Calculations on CrIn (space group Fd-3m) with mBEEF yield a formation energy of 0.15 eV per atom.